Relaxed structures from a DFT study of Ru(EtCp)2 adsorbed on Al-terminated RuAl(100) precovered with 22.3 Ru per nm²

They can include metastable forms and reference structures, such as a clean host or a free molecule. Learned potentials proposed many of the starting structures, and made any amorphous part.

A slab (Al72C14H18Ru91, net moment 2.5 μB), relaxed in rev-vdW-DF2 with the first 72 atoms held:
195
Lattice="12.6974 0 0 0 12.6974 0 0 0 30" pbc="T T F"
Al 0 0 6
Al 4.233 0 6
Al 8.465 0 6
Al 2.116 2.116 6
Al 6.349 2.116 6
Al 10.581 2.116 6
Al 0 4.233 6
Al 4.233 4.233 6
Al 8.465 4.233 6
Al 2.116 6.349 6
Al 6.349 6.349 6
Al 10.581 6.349 6
Al 0 8.465 6
Al 4.233 8.465 6
Al 8.465 8.465 6
Al 2.116 10.581 6
Al 6.349 10.581 6
Al 10.581 10.581 6
Ru 2.116 0 7.496
Ru 6.349 0 7.496
Ru 10.581 0 7.496
Ru 0 2.116 7.496
Ru 4.233 2.116 7.496
Ru 8.465 2.116 7.496
Ru 2.116 4.233 7.496
Ru 6.349 4.233 7.496
Ru 10.581 4.233 7.496
Ru 0 6.349 7.496
Ru 4.233 6.349 7.496
Ru 8.465 6.349 7.496
Ru 2.116 8.465 7.496
Ru 6.349 8.465 7.496
Ru 10.581 8.465 7.496
Ru 0 10.581 7.496
Ru 4.233 10.581 7.496
Ru 8.465 10.581 7.496
Al 0 0 8.993
Al 4.233 0 8.993
Al 8.465 0 8.993
Al 2.116 2.116 8.993
Al 6.349 2.116 8.993
Al 10.581 2.116 8.993
Al 0 4.233 8.993
Al 4.233 4.233 8.993
Al 8.465 4.233 8.993
Al 2.116 6.349 8.993
Al 6.349 6.349 8.993
Al 10.581 6.349 8.993
Al 0 8.465 8.993
Al 4.233 8.465 8.993
Al 8.465 8.465 8.993
Al 2.116 10.581 8.993
Al 6.349 10.581 8.993
Al 10.581 10.581 8.993
Ru 2.116 0 10.489
Ru 6.349 0 10.489
Ru 10.581 0 10.489
Ru 0 2.116 10.489
Ru 4.233 2.116 10.489
Ru 8.465 2.116 10.489
Ru 2.116 4.233 10.489
Ru 6.349 4.233 10.489
Ru 10.581 4.233 10.489
Ru 0 6.349 10.489
Ru 4.233 6.349 10.489
Ru 8.465 6.349 10.489
Ru 2.116 8.465 10.489
Ru 6.349 8.465 10.489
Ru 10.581 8.465 10.489
Ru 0 10.581 10.489
Ru 4.233 10.581 10.489
Ru 8.465 10.581 10.489
Al 2.135 6.37 11.948
Al 12.672 8.489 11.948
Al -0.001 0.012 11.978
Al 4.207 0.018 11.954
Al 2.123 2.133 11.97
Al 6.366 2.133 11.957
Al 10.606 2.092 11.971
Al 0.019 4.223 11.959
Al 4.265 4.249 11.97
Al 8.468 4.218 11.97
Al 6.352 6.337 11.983
Al 10.564 6.334 11.958
Al 8.445 8.425 11.967
Al 4.233 8.463 11.958
Al 2.089 10.625 11.957
Al 6.331 10.552 11.95
Al 10.57 10.577 11.961
Al 8.485 12.675 11.953
Ru 0.01 6.382 13.421
Ru 2.08 8.529 13.43
Ru 6.343 12.679 13.409
Ru 2.097 0.049 13.53
Ru 0.028 2.114 13.527
Ru 8.512 2.068 13.483
Ru 4.266 2.155 13.484
Ru 6.384 4.229 13.542
Ru 10.607 4.192 13.469
Ru 2.173 4.299 13.477
Ru 8.453 6.297 13.536
Ru 4.247 6.362 13.524
Ru 6.316 8.431 13.52
Ru 10.552 8.441 13.476
Ru 8.437 10.513 13.463
Ru 4.175 10.601 13.456
Ru 12.661 10.611 13.505
Ru 10.594 12.665 13.533
Al 4.266 0.022 14.834
Al 6.408 2.049 14.829
Al 0.057 4.292 14.804
Al 10.616 6.3 14.826
Al 2.102 6.494 14.848
Al 6.281 10.591 14.814
Al 8.426 12.587 14.814
Al 10.632 2.078 14.949
Al 2.206 2.258 14.874
Al 8.567 4.112 14.915
Al 8.409 8.385 14.928
Al 4.126 8.522 14.856
Al 12.686 8.5 14.873
Al 10.517 10.496 14.898
Al 2.018 10.641 14.932
Al 12.675 0.012 15.002
Al 4.296 4.272 14.974
Al 6.344 6.317 15.003
Ru 0.011 6.41 16.436
Ru 2.283 0.318 16.488
Ru 8.402 1.762 16.54
Ru 10.846 4.313 16.526
Ru 2.063 4.54 16.488
Ru 10.532 8.31 16.472
Ru 6.117 8.636 16.503
Ru 8.254 10.509 16.535
Ru 4.103 10.628 16.48
Ru 6.345 12.615 16.487
Ru 4.484 2.025 16.557
Ru 0.278 2.405 16.584
Ru 6.623 3.932 16.619
Ru 8.706 6.067 16.607
Ru 4.007 6.654 16.635
Ru 2.022 8.637 16.594
Ru 10.327 12.383 16.625
Ru 12.462 10.429 16.665
Ru 10.72 1.963 17.541
Ru 6.343 6.306 17.536
Ru 12.657 0.089 17.557
Ru 4.357 4.363 17.586
Ru 8.289 8.26 17.694
Ru 2.422 2.462 17.906
Ru 8.777 3.866 17.909
Ru 2.024 11 18.018
Ru 4.276 12.616 18.012
Ru 6.499 1.849 18.143
Ru 10.809 6.318 18.107
Ru 12.493 8.321 18.13
Ru 10.28 10.317 18.068
Ru 6.07 10.63 18.091
Ru 8.292 12.449 18.148
Ru 0.139 4.544 18.18
Ru 1.894 6.499 18.198
Ru 4.203 8.706 18.194
Ru 1.994 8.843 19.291
H 12.431 3.335 19.595
C 5.122 10.735 20.037
C 4.156 11.881 19.976
C 0.068 5.489 20.125
C 11.622 6.451 20.084
H 6.408 7.377 20.088
C 2.771 11.313 20.131
C 12.223 7.821 20.235
C 1.321 6.274 20.291
C 4.338 9.485 20.35
C 12.58 4.062 20.531
H 4.397 0.067 20.593
H 2.014 11.965 20.582
H 10.741 6.211 20.706
C 0.945 7.669 20.696
H 11.6 8.59 20.708
C 2.95 9.945 20.715
H 6.024 10.891 20.655
H 1.962 3.485 20.829
H 2.174 5.793 20.785
H 7.065 8.818 20.881
H 11.585 3.924 20.987
C 6.364 7.979 21.011
C 4.944 8.458 21.299
C 0.994 3.417 21.351
H 4.265 7.589 21.362
H 0.778 2.353 21.523
H 1.194 7.989 21.722
H 2.599 9.756 21.742
H 6.733 7.354 21.838
H 1.089 3.917 22.327
H 4.93 8.924 22.306

A slab (Al72Ru90, net moment 3 μB), relaxed in rev-vdW-DF2 with the first 72 atoms held:
162
Lattice="12.6974 0 0 0 12.6974 0 0 0 30" pbc="T T F"
Al 0 0 6
Al 4.233 0 6
Al 8.465 0 6
Al 2.116 2.116 6
Al 6.349 2.116 6
Al 10.581 2.116 6
Al 0 4.233 6
Al 4.233 4.233 6
Al 8.465 4.233 6
Al 2.116 6.349 6
Al 6.349 6.349 6
Al 10.581 6.349 6
Al 0 8.465 6
Al 4.233 8.465 6
Al 8.465 8.465 6
Al 2.116 10.581 6
Al 6.349 10.581 6
Al 10.581 10.581 6
Ru 2.116 0 7.496
Ru 6.349 0 7.496
Ru 10.581 0 7.496
Ru 0 2.116 7.496
Ru 4.233 2.116 7.496
Ru 8.465 2.116 7.496
Ru 2.116 4.233 7.496
Ru 6.349 4.233 7.496
Ru 10.581 4.233 7.496
Ru 0 6.349 7.496
Ru 4.233 6.349 7.496
Ru 8.465 6.349 7.496
Ru 2.116 8.465 7.496
Ru 6.349 8.465 7.496
Ru 10.581 8.465 7.496
Ru 0 10.581 7.496
Ru 4.233 10.581 7.496
Ru 8.465 10.581 7.496
Al 0 0 8.993
Al 4.233 0 8.993
Al 8.465 0 8.993
Al 2.116 2.116 8.993
Al 6.349 2.116 8.993
Al 10.581 2.116 8.993
Al 0 4.233 8.993
Al 4.233 4.233 8.993
Al 8.465 4.233 8.993
Al 2.116 6.349 8.993
Al 6.349 6.349 8.993
Al 10.581 6.349 8.993
Al 0 8.465 8.993
Al 4.233 8.465 8.993
Al 8.465 8.465 8.993
Al 2.116 10.581 8.993
Al 6.349 10.581 8.993
Al 10.581 10.581 8.993
Ru 2.116 0 10.489
Ru 6.349 0 10.489
Ru 10.581 0 10.489
Ru 0 2.116 10.489
Ru 4.233 2.116 10.489
Ru 8.465 2.116 10.489
Ru 2.116 4.233 10.489
Ru 6.349 4.233 10.489
Ru 10.581 4.233 10.489
Ru 0 6.349 10.489
Ru 4.233 6.349 10.489
Ru 8.465 6.349 10.489
Ru 2.116 8.465 10.489
Ru 6.349 8.465 10.489
Ru 10.581 8.465 10.489
Ru 0 10.581 10.489
Ru 4.233 10.581 10.489
Ru 8.465 10.581 10.489
Al 12.676 8.488 11.95
Al 6.327 10.558 11.95
Al -0.001 0.001 11.986
Al 4.209 0.022 11.95
Al 2.123 2.125 11.967
Al 6.37 2.139 11.951
Al 10.614 2.084 11.969
Al 0.021 4.21 11.951
Al 8.473 4.224 11.967
Al 4.266 4.264 11.968
Al 6.35 6.348 11.986
Al 10.559 6.327 11.951
Al 2.139 6.37 11.95
Al 8.433 8.431 11.967
Al 4.225 8.472 11.966
Al 2.083 10.615 11.966
Al 10.573 10.574 11.966
Al 8.488 12.676 11.951
Ru 0.001 6.35 13.402
Ru 6.348 12.696 13.402
Ru 2.1 0.041 13.533
Ru 0.039 2.103 13.535
Ru 8.521 2.076 13.468
Ru 4.271 2.172 13.466
Ru 6.389 4.246 13.534
Ru 10.621 4.177 13.468
Ru 2.174 4.272 13.466
Ru 8.451 6.308 13.534
Ru 4.249 6.387 13.532
Ru 6.31 8.448 13.532
Ru 10.525 8.427 13.465
Ru 2.077 8.523 13.463
Ru 8.425 10.523 13.465
Ru 4.176 10.62 13.463
Ru 12.657 10.598 13.532
Ru 10.596 12.659 13.534
Al 4.261 0.073 14.812
Al 6.423 2.082 14.813
Al 0.078 4.267 14.813
Al 10.615 6.276 14.813
Al 2.088 6.426 14.811
Al 12.623 8.438 14.811
Al 6.273 10.608 14.812
Al 8.432 12.619 14.812
Al 2.227 2.228 14.893
Al 8.576 4.121 14.895
Al 8.403 8.4 14.95
Al 4.123 8.575 14.888
Al 10.47 10.472 14.891
Al 2.053 10.646 14.947
Al -0.001 0.002 15.003
Al 10.642 2.056 14.952
Al 4.297 4.294 14.951
Al 6.35 6.347 15.002
Ru 8.438 1.836 16.533
Ru 4.5 2.091 16.53
Ru 10.861 4.261 16.534
Ru 2.1 4.508 16.532
Ru 0.006 6.359 16.469
Ru 10.603 8.204 16.528
Ru 1.855 8.454 16.525
Ru 8.195 10.595 16.531
Ru 4.245 10.84 16.524
Ru 6.343 12.69 16.469
Ru 2.368 0.321 16.623
Ru 0.323 2.376 16.625
Ru 6.669 3.972 16.624
Ru 8.724 6.029 16.624
Ru 3.981 6.675 16.623
Ru 6.024 8.715 16.625
Ru 12.377 10.332 16.623
Ru 10.324 12.374 16.625
Ru 12.693 0.005 17.506
Ru 6.35 6.345 17.503
Ru 10.761 1.937 17.575
Ru 4.415 4.415 17.582
Ru 8.281 8.28 17.586
Ru 1.932 10.767 17.59
Ru 2.454 2.456 18.011
Ru 8.806 3.889 17.998
Ru 3.896 8.801 18.025
Ru 10.245 10.246 18.016
Ru 4.437 0.166 18.148
Ru 6.518 1.896 18.149
Ru 0.183 4.45 18.148
Ru 10.799 6.186 18.147
Ru 1.913 6.54 18.148
Ru 12.526 8.265 18.148
Ru 6.161 10.782 18.147
Ru 8.252 12.511 18.148
